We ran DFT-r2SCAN on a self-trapped electron in B (space group Pnnm) (remark: no self-trapped carrier was found) and found that its self-trapping energy EST is 0.00 eV. When a self-trapped electron in Ba2LaSbO6 (space group R-3) is calculated with DFT-r2SCAN, the self-trapping energy EST is 0.93 eV, the depth of the level below the bottom of the conduction band is 2.40 eV and the distortion energy E_dist is 1.47 eV. We ran r2SCAN+rVV10 on a small electron polaron in Hg1 Mg1 Se2 (space group P-4m2) (remark: no self-trapped carrier was found) and found that its self-trapping energy EST is 0.00 eV. When a self-trapped hole polaron in C1 Ca5 O11 Si2 (space group P21/c) is calculated with DFT-r2SCAN, the self-trapping energy EST is 0.97 eV, the energy level above the valence band maximum is 2.37 eV and the distortion energy E_dist is 1.40 eV. We ran DFT-r2SCAN on a self-trapped hole polaron in Mg1 Mo1 N2 (space group P63/mmc) (remark: no self-trapped carrier was found) and found that its self-trapping energy EST is 0.00 eV. When a small electron polaron in Ga2 Na8 O7 (space group P21/c) is calculated with DFT-r2SCAN (remark: no self-trapped carrier was found), the self-trapping energy EST is 0.00 eV. When a self-trapped hole polaron in Al1 N2 Sc1 (space group Pmc21) is calculated with DFT-r2SCAN (remark: no self-trapped carrier was found), the self-trapping energy EST is 0.00 eV. We ran DFT-r2SCAN on a small electron polaron in Cd4 S5 Zn1 (space group R3m) (remark: no self-trapped carrier was found) and found that its self-trapping energy EST is 0.00 eV. When a self-trapped hole polaron in Ag1 Al2 Cu1 Se4 (space group I-42m) is calculated with DFT-r2SCAN (remark: no self-trapped carrier was found), the self-trapping energy EST is 0.00 eV. When a self-trapped hole in K4SnO4 (space group P-1) is calculated with DFT-r2SCAN, the self-trapping energy EST is 0.78 eV, the energy level above the valence band maximum is 1.96 eV and the distortion energy E_dist is 1.18 eV. We ran DFT-r2SCAN on a self-trapped hole polaron in O9 P2 Ti2 (space group P-1) and found that its self-trapping energy EST is 0.92 eV, its energy level above the valence band maximum is 2.23 eV and its distortion energy E_dist is 1.31 eV. We ran r2SCAN+rVV10 on a self-trapped electron in Ga4GeSb2Te (space group I-42m) (remark: no self-trapped carrier was found) and found that its self-trapping energy EST is 0.00 eV. We ran DFT-r2SCAN on a small electron polaron in O4 Sr1 Y2 (space group Cmcm) (remark: no self-trapped carrier was found) and found that its self-trapping energy EST is 0.00 eV. We ran r2SCAN+rVV10 on a small electron polaron in C12H6Li2O4 (space group P21/c) (remark: the carrier may be free) and found that its self-trapping energy EST is 0.20 eV. We ran r2SCAN+rVV10 on a self-trapped hole polaron in Cs1 Te3 Tm1 Zn1 (space group Cmcm) (remark: no self-trapped carrier was found) and found that its self-trapping energy EST is 0.00 eV. We ran DFT-r2SCAN on a self-trapped hole polaron in Ca2 Mg1 O6 W1 (space group P21/c) and found that its self-trapping energy EST is 0.85 eV, its energy level above the valence band maximum is 2.23 eV, its distortion energy E_dist is 1.38 eV and its hopping barrier is 0.36 eV. When a small electron polaron in Ag1 Se2 Y1 (space group P212121) is calculated with DFT-r2SCAN (remark: no self-trapped carrier was found), the self-trapping energy EST is 0.00 eV. We ran DFT-r2SCAN on a small electron polaron in Cu1 S3 Sc1 Sr1 (space group Cmcm) (remark: no self-trapped carrier was found) and found that its self-trapping energy EST is 0.00 eV. We ran DFT-r2SCAN on a self-trapped hole in Sr2TiO3F2 (space group P4/nmm) and found that its self-trapping energy EST is 0.42 eV. We ran DFT-r2SCAN on a self-trapped hole polaron in Br1 F3 Rb1 Sb1 (space group P-1) and found that its self-trapping energy EST is 0.82 eV, its energy level above the valence band maximum is 2.08 eV, its distortion energy E_dist is 1.26 eV and its hopping barrier is 0.34 eV. We ran r2SCAN+rVV10 on a self-trapped electron in MgCd3Te4 (space group P-43m) (remark: no self-trapped carrier was found) and found that its self-trapping energy EST is 0.00 eV. We ran DFT-r2SCAN on a small electron polaron in H1 O8 P2 Rb1 Zn2 (space group P-1) and found that its self-trapping energy EST is 0.25 eV, its depth of the level below the bottom of the conduction band is 2.48 eV and its distortion energy E_dist is 2.23 eV. When a small electron polaron in C17H15N3O4S (space group P-1) is calculated with r2SCAN+rVV10, the self-trapping energy EST is 0.18 eV, the depth of the level below the bottom of the conduction band is 0.50 eV and the distortion energy E_dist is 0.32 eV. We ran DFT-r2SCAN on a self-trapped hole polaron in Ag1 La3 Se7 Si1 (space group P63) (remark: no self-trapped carrier was found) and found that its self-trapping energy EST is 0.00 eV. We ran r2SCAN+rVV10 on a small electron polaron in β-V2O5 (remark: no self-trapped carrier was found) and found that its self-trapping energy EST is 0.00 eV. We ran DFT-r2SCAN on a self-trapped hole polaron in B1 BaO and found that its self-trapping energy EST is 0.15 eV, its energy level above the valence band maximum is 1.07 eV and its distortion energy E_dist is 0.92 eV. We ran DFT-r2SCAN on a self-trapped hole polaron in B4 O7 Pb1 (space group Pmn21) and found that its self-trapping energy EST is 0.31 eV, its energy level above the valence band maximum is 1.74 eV, its distortion energy E_dist is 1.43 eV and its hopping barrier is 0.11 eV. We ran DFT-r2SCAN on a self-trapped hole in CaGa2P2 (space group P63/mmc) (remark: no self-trapped carrier was found) and found that its self-trapping energy EST is 0.00 eV. We ran r2SCAN+rVV10 on a small electron polaron in Bi1 Se3 Y1 (space group P21/m) (remark: no self-trapped carrier was found) and found that its self-trapping energy EST is 0.00 eV. When a self-trapped hole polaron in Ba1 F2 O5 Te1 W1 (space group P21/c) is calculated with DFT-r2SCAN, the self-trapping energy EST is 0.85 eV, the energy level above the valence band maximum is 2.06 eV, the distortion energy E_dist is 1.21 eV and the hopping barrier is 0.45 eV. We ran DFT-r2SCAN on a self-trapped hole polaron in MgSO4·H2O (space group C2/c) and found that its self-trapping energy EST is 0.91 eV, its energy level above the valence band maximum is 2.28 eV and its distortion energy E_dist is 1.37 eV. We ran r2SCAN+rVV10 on a small electron polaron in Br1 Ga1 Po1 (space group P21/c) (remark: no self-trapped carrier was found) and found that its self-trapping energy EST is 0.00 eV.